According to HSE03, rhombohedral InBiSb2S6 (R3m) (under an applied pressure of 2 GPa) has a calculated smallest direct gap of 0.637 eV. According to DFT-LDA, CsCl-type CuY (under an applied pressure of 2 GPa) has a density of states within about 0.2 eV of the Fermi level of 0.574 states/eV per atom and a mean Fermi velocity of 5.938 10⁵ m/s.